Computed values

We ran r2SCAN+rVV10 on a Ti atom (bonded to 4 O, and to N of the surface) of intact adsorbed Ti(OiPr)4 on clean β-Si3N4(0001) slab (coverage 0.67 × 10¹⁴ cm⁻²) (remark: the surface is metastable, as it has a lower form) and found that its minimum Ti–O bond length is 1.78 Å, its maximum Ti–O bond length is 2.07 Å, its Ti–N(surf) bond length is 1.99 Å and its height z (z = 0 at the top heavy atom of the adsorbate-free surface) is 1.6 Å. We ran ωB97M-V without VV10//ωB97X-D3(BJ) on gaseous ScCl3(PMe3) (name: trichloro(trimethylphosphine)scandium) and found that its dipole moment is 5.76 D. When an O atom (bonded to 3 In and 1 Zn; 3.14 Å from the defect) at an O vacancy holding two H (charge +2; as one H on metal and a hydroxyl; the missing O was bonded to 2 In and 2 Zn; nearest metals Zn at 1.9 Å, In at 2.1 Å, Zn at 2.6 Å, In at 3.0 Å and In at 3.6 Å) in non-crystalline In-Zn oxide of metal composition In:Zn = 1:1 is calculated with DFT (r2SCAN) (remark: not checked against measurements; a learned potential made the glass; without the cell's charged background, about 0.2 eV higher per unit of positive charge; with the core hole its sign may differ), the initial-state contribution to the O 1s binding energy shift from the average over O atoms in the defect-free film is 0.22 eV and the defect-induced initial-state shift in the O 1s binding energy of the same atom is 0.15 eV. When BOC(CH3)(CHC(CH3)(O)) adsorbed on the Mo(111) surface is calculated with optB88-vdW//rev-vdW-DF2 (remark: the same calculation in rev-vdW-DF2 missed its lab check), the formation energy ΔE_f with respect to gaseous BH3, H2O, CH4 and H2 is 1.23 eV. When subsurface interstitial H beneath the ferromagnetic Ni(100) surface (1.8 × 10¹⁴ H atoms/cm², most stable position in the 2.15–4.3 Å depth range) is calculated with RPBE on rescaled rev-vdW-DF2 geometries (remark: the same calculation in rev-vdW-DF2 missed its lab check on pure metals), the energy relative to the adsorbed state H* is 0.55 eV. When the reactant complex of the gas-phase ligand exchange TiHCpCl2 + AlH3 → TiH2CpCl + AlH2Cl (singlet state) is calculated with ωB97X-D3(BJ), the S − S(separated reactants) at 298 K and 1 bar is -162.3 J/(mol K), the additional inter-reactant Ti–Al bond distance is 2.75 Å, the Ti–Al Mayer BO (additional inter-reactant bond) is 0.46, the additional inter-reactant H–Al bond distance is 1.69 Å, the H–Al Mayer BO (additional inter-reactant bond) is 0.48 and the sum of Hirshfeld charges on the atoms of the first reactant is 0.03 e. We ran hybrid DFT (HSE06) on the complex formed by beryllium incorporated on the gallium sublattice and boron incorporated on the gallium sublattice (BeGa–BGa) in gallium nitride (GaN) (charge 0, spin 1/2, about Cs symmetry, nucleus: Ga with 4 N at 1.94 to 1.98 Å, 4.02 Å from the atom with the most spin, mean of 2 alike) (remark: the isotropic part lacks core polarization) and found that its gallium-69 contact hyperfine constant is 3.42 MHz and its ⁶⁹Ga anisotropic hyperfine parameter b (A∥ = a + 2b) is 2.57 MHz. When thermal ALD of RuAl on Al/Ru-terminated RuAl(110) from RuCp2, then Al(CH3)3 (doses: 10 Pa for 2 s then 100 Pa for 10 s, with 5 s purges) is calculated with a mean-field microkinetic model on rev-vdW-DF2 (worse than guessing on published processes) (remark: this model missed its lab check; the model has no sink for the precursor's carbon, so any that stays limits growth; no growth of RuAl, with solid C favoured; that may be false, as this functional puts deposition too far uphill), the net Al growth per cycle at 400 °C is 0.00 atoms/nm² and the net Ru growth per cycle at 400 °C is 0.00 atoms/nm².